{"formula": "clean GaN(10-10) surface with an adsorbed Fe_6 cluster", "case": "energetically best arrangement flat on the substrate", "xc": "r2SCAN+rVV10", "remark": "the flat form isn't level", "shortest Fe-Fe distance within the cluster [Å]": 2.21, "shortest distance to a surface N atom [Å]": 1.91, "net Bader charge on the cluster [e]": 1.57, "net Hirshfeld spin moment on the cluster [μB]": 19.6, "adhesion energy against the free cluster frozen in this shape (positive if bound) [eV]": 10.53}
{"formula": "iron cluster containing 6 atoms, supported on titanium(0001)", "case": "energetically best arrangement flat on the substrate", "xc": "PBEsol", "remark": "includes a change of the slab's own moment; the program warned about an electronic state; the slab's magnetism may be an artefact; its magnetic state differs between methods", "shortest Fe-Fe distance within the cluster [Å]": 2.36, "shortest distance to a surface Ti atom [Å]": 2.21, "net Hirshfeld spin moment on the cluster [μB]": 9.3, "adhesion energy against the free cluster frozen in this shape (positive if bound) [eV]": 19.68}
{"formula": "Fe_5 cluster on 1L-WS2", "case": "energetically best arrangement flat on the substrate", "xc": "r2SCAN+rVV10", "remark": "the flat form isn't level", "shortest Fe-Fe distance within the cluster [Å]": 2.33, "shortest distance to a surface S atom [Å]": 2.22, "net Bader charge on the cluster [e]": 1.51, "net Hirshfeld spin moment on the cluster [μB]": 15.9, "adhesion energy against the free cluster frozen in this shape (positive if bound) [eV]": 3.51}
{"formula": "Fe_4 cluster on the bare WC(0001) surface with W as the outermost layer", "case": "lowest in energy among the heaped or upright isomers", "xc": "r2SCAN+rVV10", "shortest Fe-Fe distance within the cluster [Å]": 2.32, "shortest distance to a surface W atom [Å]": 2.53, "net Bader charge on the cluster [e]": -0.16, "net Hirshfeld spin moment on the cluster [μB]": 11.4, "adhesion energy against the free cluster frozen in this shape (positive if bound) [eV]": 9.24}
{"formula": "a 3-atom Fe cluster on TiN(111), with a full layer of NH in the places of the next N", "case": "lowest flat-lying form", "xc": "r2SCAN+rVV10", "remark": "an idealized termination", "shortest Fe-Fe distance within the cluster [Å]": 2.56, "shortest distance to a surface N atom [Å]": 1.89, "net Bader charge on the cluster [e]": 1.66, "net Hirshfeld spin moment on the cluster [μB]": 1.5, "adhesion energy against the free cluster frozen in this shape (positive if bound) [eV]": 5.28}
{"formula": "Fe_5 cluster on 1L-MoTe2", "case": "lowest in energy among the heaped or upright isomers", "xc": "r2SCAN+rVV10", "shortest Fe-Fe distance within the cluster [Å]": 2.31, "shortest distance to a surface Te atom [Å]": 2.51, "net Bader charge on the cluster [e]": 0.69, "net Hirshfeld spin moment on the cluster [μB]": 15.9, "adhesion energy against the free cluster frozen in this shape (positive if bound) [eV]": 2.84}